formula & symmetry & theory & formation energy [eV atom⁻¹] \\
\hline
rhombohedral ordered ZnSe$_{0.75}$S$_{0.25}$ & R3m, rhombohedral & HSE06 & -0.89 \\
monoclinic Bi$_{5}$V$_{2}$O$_{12}$ & C2, monoclinic & r2SCAN+U & -1.72 \\
monoclinic BaSr$_{3}$Si$_{4}$O$_{12}$ & C2, monoclinic & r2SCAN & -3.19 \\
Mn6Co6Ga3Ge & R3m & r2SCAN & -0.24 \\
tetragonal LaPdGa$_{3}$ & I-4m2, tetragonal & r2SCAN+rVV10 & -0.78 \\
tetragonal LaMg$_{4}$Ni$_{2}$ & P4$_{2}$/mnm, tetragonal & r2SCAN & -0.13 \\
orthorhombic VSe$_{5}$ & Cmcm, orthorhombic & r2SCAN+rVV10 & -0.42 \\
monoclinic BeAl$_{2}$SiN$_{4}$ & Pc, monoclinic & r2SCAN & -1.50 \\
monoclinic Fe$_{6}$Zn$_{5}$ & C2/m, monoclinic & r2SCAN & 0.10 \\
monoclinic LuO$_{9}$Sb$_{3}$ & Cc & r2SCAN+rVV10 & -1.82 \\
monoclinic InAsTe$_{3}$ & P2$_{1}$/m, monoclinic & vdW-DF-cx & -0.12 \\
cubic Ba$_{2}$SrWO$_{6}$ & Fm-3m, cubic & r2SCAN & -2.97 \\